Simulation summary

crystal	space group	case	theory	remark	result
Ba1 Ca1 Si1	Pnma, No. 62	-	PBEsol	-	atomic volume 31.7 Å³ per atom
Au4 Ga3 Y2 Zn1	C222, No. 21	point defect Pd_{Au} (site 2 of 3), 1 in 12	PBEsol	-	substitution energy -0.51 eV
Mg1 Ni4 Zn1	F-43m, No. 216	point defect Bᵢ×, 24-atom cell, from the pure elements	LDA	doubtful: it includes the strain energy of another functional's geometry	defect formation energy 0.59 eV
FeCo3Ni3	R3m	-	r2SCAN	-	calculated VBM–CBM gap 0.00 eV
Cu3 Ni1 Pt1(010) slab	Imm2, No. 44	3.5 Å film	HSE06	doubtful	electron work function 4.46 eV
Cd1 Cs3 H5	I4/mcm, No. 140	point defect Al_{Cd}, 1 in 4	r2SCAN	-	calculated maximum gap around the Fermi energy 2.829 eV; calculated gap between the highest occupied and lowest unoccupied levels 0.000 eV
MnCO₃ (manganous carbonate)	P2/c, No. 13	point defect B_{C}, 1 in 6	HSE06	not the ground state	calculated maximum gap around the Fermi energy 1.981 eV; calculated gap between the highest occupied and lowest unoccupied levels 1.337 eV; net spin magnetisation per cell 29 μB; largest atomic spin magnetic moment 4.483 μB
Nb3Ru	Fm-3m	Mo substituting for Nb (next to 8 Nb), 1 in 24	HSE06	-	substitution energy -0.36 eV
Al1 Ga1 Sc1 Zn1	Pmmm, No. 47	point defect Al_{Sc}×, 32-atom cell, from the pure elements	r2SCAN	-	defect formation energy 2.92 eV
AlSbO4	Pnc2	-	r2SCAN	-	average electron effective mass 0.33 m_0
TaV2Mn3	P4/mmm	neutral Ta-on-V antisite, 24-atom cell, from the pure elements	r²SCAN+rVV10	-	defect formation energy 0.23 eV
Pb2 S1 Se1	-	2D slab	LDA	doubtful	E_vac − E_CBM 3.33 eV
Al4 Rh3	R-3m, No. 166	point defect V_{Rh}× (11-fold site), 28-atom cell	PBEsol+DMFT	-	largest lasting magnetic moment of any d shell in the paramagnetic regime 0.047 μB; largest instantaneous d-shell moment m_inst 1.118 μB
Cr2 K1 Li2 Na1 Se8 Ti2	C2/m, No. 12	-	SevenNet-0 (machine-learned potential)	-	enthalpy of formation -1.01 eV per atom
C6 Nb1 Ta5	P-3m1, No. 164	point defect Mo_{Nb}, 1 in 4	r2SCAN	-	substitution energy 1.58 eV
Se2 Te3 Zn5	C2, No. 5	-	WC	-	average electron effective mass 0.09 m_0